Computed values

Formula  Case  Theory  Remark  Result
Be at an W site in a-W39Si23N38  mean over sites  r2SCAN  a learned potential made the glass  magnetic moment of the beryllium atom, m(Be) 0 Bohr magnetons; nearest-neighbor distance of Be 1.65 Å
excess Be atom in non-crystalline Cu50Ta50  relaxed from the largest voids, mean over sites  r2SCAN  a learned potential made the glass  magnetic moment of Be at the easiest hop's saddle 0 Bohr magnetons; distance between Be and the closest neighboring atom at the saddle point of the lowest-barrier jump 2.06 Å
an extra Be atom in amorphous Ta50N32O18  relaxed from the largest voids, mean over sites  r2SCAN  a learned potential made the glass  magnetic moment of Be at the easiest hop's saddle 0 Bohr magnetons; distance between Be and the closest neighboring atom at the saddle point of the lowest-barrier jump 1.55 Å